Computed values

Crystal	Symmetry	Case	Method	Remark	Result
MgZrCo2Ni2	Imm2	1 + 1 superlattice	EAM (force field)	-	θD from elastic constants 402.9 K
VFeNiPt	P4/mmm	1 + 1 superlattice	rMS-RPBEl	doubtful	average DOS within approximately ±0.4 eV of the Fermi level 0.652 states/eV per atom; spin polarisation of the electronic states near the Fermi level -77.06 %; maximum atom-resolved spin moment 2.571 μ_B
bismuth selenochloride (BiSeCl)	P63mc	-	rev-vdW-DF2	-	E_f -0.73 eV atom⁻¹
Hf4AgHgN2	P-3m1	2 + 2 superlattice	r2SCAN	-	average DOS within approximately ±0.4 eV of the Fermi level 0.399 states/eV per atom
SrY2Se2S2	P2	superlattice with a 2 + 2 repeat	HSE06	-	E_f -2.26 eV atom⁻¹
Ti2Cd	I4/mmm	-	HSE06	-	calculated energy gap 0.00 eV
ScCoB2	Amm2	-	r2SCAN	doubtful: it relaxed to a cell whose proportions differ from the given one's by over 8%	aggregate shear-wave velocity VS 3.952 km/s; θD from elastic constants 578.1 K
InBiV2O8	P2/c	superlattice with a 2 + 2 repeat	PBEsol	-	median energy of optical excitations 5.554 eV; hole effective mass mh* harmonically averaged over directions 0.928 m_0
Ba2HFI2	P21/m	superlattice with a 2 + 2 repeat	GLLB-SC	-	electron effective mass m* 0.58 m_0
nickel monocarbide (NiC)	Cmcm	-	PBEsol	-	E_f 0.55 eV atom⁻¹
AgCu3Au3In	P-6m2	superlattice with a 1 + 1 repeat	PET-MAD-S 1.6 (machine-learned potential)	-	cell volume per atom 16.0 Å^3/atom
Ba2CrWNi2As4	C222	superlattice with a 1 + 1 repeat	r2SCAN	-	average DOS within approximately ±0.4 eV of the Fermi level 0.416 states/eV per atom; spin polarisation of the electronic states near the Fermi level 45.79 %; maximum atom-resolved spin moment 3.379 μ_B
sodium titanium disulfide (NaTiS2)	P-3m1	-	HISS	-	average DOS within approximately ±0.4 eV of the Fermi level 0.426 states/eV per atom
SrCaAgMg	Pm	1 + 1 superlattice	r2SCAN+D3(BJ)	-	calculated energy gap 0.00 eV
Rh6CoNi	Pmma	2 + 2 superlattice	PBEsol	-	E_f 0.06 eV atom⁻¹
chalcopyrite CuBSe2	-	-	TASK	-	calculated energy gap 2.11 eV
Ti2Ru3BiSb	R3m	superlattice with a 2 + 2 repeat	PBEsol	-	E_f -0.39 eV atom⁻¹
Hf2Ti2In2AlGa	Pmm2	2 + 2 superlattice	PBEsol	-	cell volume per atom 18.2 Å^3/atom
Hf3Zr3N2	R-3	superlattice with a 2 + 2 repeat	r2SCAN	-	cell volume per atom 17.7 Å^3/atom
PdB	Pnma	-	PET-OMat-S (machine-learned potential)	doubtful: it relaxed to a cell whose proportions differ from the given one's by over 8%	E_f -0.02 eV atom⁻¹
GaAlSeS	-	sheet	HSE06+D3	-	calculated smallest valence-to-conduction band gap at the same k-point 3.487 eV
TaNbMn2Ni4	P4/mmm	superlattice with a 1 + 1 repeat	rSCAN	-	average DOS within approximately ±0.4 eV of the Fermi level 0.652 states/eV per atom; spin polarisation of the electronic states near the Fermi level -48.74 %; maximum atom-resolved spin moment 2.999 μ_B
manganese (Mn)	Im-3m	-	SCAN	-	average DOS within approximately ±0.4 eV of the Fermi level 1.702 states/eV per atom
Zr2PtCo3Si2Ge2	Pmm2	superlattice with a 1 + 1 repeat	MACE-MPA-0 (machine-learned potential)	-	E_f -0.66 eV atom⁻¹
Zr2TiSnS2Se6	Cm	2 + 2 superlattice	LDA	-	average DOS within approximately ±0.4 eV of the Fermi level 0.227 states/eV per atom
HfPdRuCu	P4/mmm	2 + 2 superlattice	r2SCAN	-	crystal density 12.53 g/cc; ⟨dNN⟩ 2.681 Å; lattice constant a 4.015 Å; cell parameter along the c axis 14.79 Å; average nearest-neighbor distance around Ru (CN = 12) 2.740 Å; average nearest-neighbor distance around Pd (CN = 12) 2.793 Å
HfFeIrGa	F-43m	-	vdW-DF-cx	-	average DOS within approximately ±0.4 eV of the Fermi level 0.333 states/eV per atom
Ta5VPd2	P-4m2	-	r2SCAN	-	E_f -0.15 eV atom⁻¹
Sc4CoZnGa2	R-3m	-	PBEsol	-	calculated energy gap 0.00 eV
CaMgNbN3	C2	-	MS-B86bl	-	electron effective mass m* 0.60 m_0
tantalum disulfide (TaS2)	R-3m	-	LDA	-	calculated energy gap 0.00 eV
Ta2AsP	Imm2	superlattice with a 1 + 1 repeat	PET-OMat-S (machine-learned potential)	-	B0 190 GPa